Crystal & Case & Functional & Remark & Effective Hubbard correlation energy U of the defect at charge -1 [eV] \\
\hline
substitutional C on the Si site near the interface of SiO2 on the polar faces of 4H-SiC, model 3 & interface 1 between 4H-SiC (Si face, (0001)) and amorphous SiO2, 1.7 Å into the SiO2, 4 O nearest neighbours & r²SCAN & one site in one model; the same calculation in HSE06 missed its lab check & -1.94 \\